Calculations on LaGaTe2 [P21/m] with r²SCAN+rVV10 yield a heat of formation of -1.3 eV/atom.
With r²SCAN, we obtain for Fe4GeBAs [P4/mbm] a heat of formation of -0.1 eV/atom.
Calculations on USc6C6 [R-3] with r²SCAN yield a heat of formation of -0.4 eV/atom.
With r²SCAN+rVV10, we obtain for TiRuTe [F-43m] a heat of formation of -0.7 eV/atom.
With r²SCAN, we obtain for CoPd [Cmcm] a heat of formation of 0.0 eV/atom.
With r²SCAN, we obtain for K2Th2O5 [Pnna] a heat of formation of -3.1 eV/atom.
With r²SCAN+rVV10, we obtain for W23Sn3Bi3 [P4mm] a heat of formation of 0.1 eV/atom.
Calculations on KInSe [P63mc] with r²SCAN+rVV10 yield a heat of formation of -0.9 eV/atom.
Calculations on CaTiTeO6 [P21] with r²SCAN yield a heat of formation of -2.4 eV/atom.
Calculations on Ca3Lu2Ge5 [Pnma] with r²SCAN yield a heat of formation of -0.8 eV/atom.
With r²SCAN, we obtain for SiB2N3 [P-6] a heat of formation of -1.2 eV/atom.
With rev-vdW-DF2, we obtain for CaZnPbAs2 [R3m] a heat of formation of -0.6 eV/atom.
With r²SCAN, we obtain for ordered BaZr0.125Ti0.875O3 [I4mm] a heat of formation of -3.4 eV/atom.
Calculations on BaAg8S5 [P21/m] with r²SCAN+rVV10 yield a heat of formation of -0.5 eV/atom.
With r²SCAN, we obtain for Pd7BiAs2 [I4/mmm] a heat of formation of -0.3 eV/atom.
Calculations on Mo3Sb [P4/nmm] with r²SCAN yield a heat of formation of 0.0 eV/atom.